[r2SCAN meta-GGA] Al₄Tl₄P₄SbAs₃ (P3m1): atomic volume = 26 A^3/atom
[DFT-LDA] WHfCN (P31m): atomic volume = 11 A^3/atom